crystal & system & method & remark & result \\
\hline
Al$_{0.25}$Ga$_{0.75}$N/GaN(0001) with the Al$_{0.25}$Ga$_{0.75}$N coherently strained to the substrate & N atom (bonded to 4 Ga at 1.94 to 1.96 Å; 6.2 Å into the GaN from the interface at the N face (000-1) of GaN) in a stack & PBEsol ΔSCF on HSE06 geometries & atoms' shifts narrowly missed their lab check; one small model of the interface; the alloy is an ordered stand-in & nitrogen 1s binding energy minus its average over the interior of the GaN 0.00 eV; initial-state ΔBE(N 1s) vs. mean line in the GaN interior 0.00 eV; N 1s binding-energy shift due to final-state effects (reference: average line inside the GaN) 0.00 eV \\
otherwise Cl-saturated Si(001)(2×1) containing rebonded SB steps & reaction Br* + H* → HBr(g) (recombinative desorption) at two neighbouring rebonded atoms at a step's foot (Si-Br and Ge-H), 4.73 nm² cell & transition-state theory on r²SCAN+rVV10 & this method missed its lab check on barriers; the products lie above the transition state; the saddle may be that of another motion & log10 of the rate constant in s⁻¹ at 400 °C -3.7; log10 of the rate constant in s⁻¹ at 600 °C 0.4; log10 of the rate constant in s⁻¹ at 800 °C 2.9; log10 of the rate constant in s⁻¹ at 1000 °C 4.7 \\
the gas-phase dissociative electron attachment e⁻ + Si(SiMe3)F3 → SiF3⁻ + SiMe3 & - & PBE0-D3(BJ)//ωB97X-D3(BJ) & not checked against measurements & 0 K thermochemical limit for the reaction 1.34 eV \\
Co substituting for Si at the coincidence interface of Si-terminated CoSi2(111) with bcc Ta(110) & one antisite atom per 1.22 nm², matched at 5:8 surface cells, rotated by 24.7°, Ta strained by 0.5% and -1.5% & r²SCAN & not checked against measurements; an idealized interface, with no sites tried inside the Ta; the antisite atom relaxes over 1 Å off that site & impurity segregation energy at the most favourable site with respect to a substitutional lattice site in bulk CoSi$_{2}$ (negative = exothermic) -0.87 eV \\
the gas-phase dissociative ionization e⁻ + SiCl2Br → SiClBr + Cl⁺ + 2 e⁻ & - & ωB97M-V//ωB97X-D3(BJ) & not checked against measurements & 0 K thermochemical limit for the reaction 15.72 eV \\
hydroxylated wurtzite ZnO(0001) with 5.6 nm⁻² bridging OH, dosed to an adsorbed HF coverage of 5.5 nm⁻² & 1.08 nm² cell & r²SCAN+rVV10 & a rebuilt layer, which a real surface needn't reach; the polar slab has an unscreened field & initial-state mean Bader charge of the surface oxygen atoms that go on to bond 1 added H -1.25 e; avg. Bader partial charge, surface O carrying 1 added H, after modification -1.25 e; pre-modification average O–Zn back-bond distance (bonds that remain unbroken) at surface O sites that bind 1 added H 2.166 Å; mean bond distance from surface O carrying 1 added H to its back-bonded Zn neighbours, intact bonds, after modification 1.990 Å \\
one In atom on free-standing monolayer h-BN with a four-atom hole (one N and its three neighbours) whose 6 rim atoms each carry one H & at the transition state for passing through & r²SCAN+rVV10 & - & atom-to-midplane distance of the sheet 0.03 Å; Bader partial charge of indium 0.10 e; Hirshfeld magnetic moment of In 0.62 μB; total magnetisation 1 μB; shortest In-H distance 2.25 Å; shortest In-N distance 2.54 Å \\
NH$_{2}$ adsorbed on Al/Sc-terminated Al$_{3}$Sc(111) & 1.16 nm² cell & RPBE//rev-vdW-DF2 & not checked against measurements & adsorbate formation energy averaged over the layer, 0.9 nm⁻², with chemical potentials set by NH$_{3}$(g) and H$_{2}$(g) -0.57 eV; adsorbate formation energy averaged over the layer, 3.4 nm⁻², with chemical potentials set by NH$_{3}$(g) and H$_{2}$(g) -0.57 eV; adsorbate formation energy averaged over the layer, 5.2 nm⁻², with chemical potentials set by NH$_{3}$(g) and H$_{2}$(g) -0.46 eV; adsorbate formation energy averaged over the layer, 6.9 nm⁻², with chemical potentials set by NH$_{3}$(g) and H$_{2}$(g) -0.40 eV; adsorbate formation energy averaged over the layer, 8.6 nm⁻², with chemical potentials set by NH$_{3}$(g) and H$_{2}$(g) -0.35 eV; adsorbate formation energy averaged over the layer, 10.3 nm⁻², with chemical potentials set by NH$_{3}$(g) and H$_{2}$(g) -0.32 eV \\
one added water molecule (whole or as two hydroxyls) in amorphous In-Ga-Zn oxide (In:Ga:Zn = 1:1:4) & mean over sites beside voids, Fermi level at the conduction band minimum, against water vapour & r²SCAN & a learned potential made the glass; not checked against measurements, and a related check on crystals missed; without dispersion & formation energy (charge 0, as two hydroxyls) -1.31 eV; formation energy (charge 0, as a whole molecule) -0.68 eV \\
MoOCl$_{4}$* → MoOCl$_{3}$* + Cl* on Mo(110) already carrying 6.2 × 10¹⁴ O adatoms/cm² & 1.12 nm² cell & harmonic transition-state theory on rev-vdW-DF2 & this method missed its lab check on clean surfaces' barriers; an adsorbed state may be short-lived; it may split as it lands; no saddle, as the path falls straight to the products; may be too fast, as any rise to the separated fragments isn't counted & base-10 logarithm of the forward reaction rate constant in s⁻¹ at 200 °C 10.7; base-10 logarithm of the forward reaction rate constant in s⁻¹ at 300 °C 10.9; base-10 logarithm of the forward reaction rate constant in s⁻¹ at 400 °C 11.1 \\
F-43m SiGe with [Sb_Ge] = 1.5×10²¹ cm⁻³ (6.25% of Ge sites) & ordered alloy, periodic array of neutral dopants, at the undoped r2SCAN lattice, no spin-orbit coupling & HSE06 on r²SCAN geometries & not checked against measurements; the sampled k-points may miss some valleys & height of the Fermi level above the conduction band bottom in the undoped crystal with the same free-electron density and a uniform neutralising background 0.376 eV \\
interstitial H in amorphous InGaZnO4 of low density (4.75 g/cm³) & charge -1, with H bonded to In at 1.72 Å, and 2.78 Å from the nearest O & r²SCAN & a learned potential made the glass; this method's wavenumbers just missed their lab check & highest harmonic wavenumber of H 1806 cm-1; Bader net charge on hydrogen -0.33 e \\